Computed values

* the reaction MoH2(EtCp)2(g) + 4 H2(g) → Mo(s) + 7 C2H4(g): ωB97M(2) with measured sublimation enthalpies (remark: the same calculation in ωB97M-V missed its lab check) change in enthalpy on reaction, ΔH, at 298 K 2.65 eV
* reaction Ru(dmbd)(CO)3(g) + 17 O3(g) → Ru(s) + 6 CO2(g) + 3 CO(g) + 17 O2(g) + 5 H2O(g), dmbd: 2,3-dimethylbutadiene: ωB97M-V with measured sublimation enthalpies (remark: this method missed its lab check) change in enthalpy on reaction, ΔH, at 298 K -67.48 eV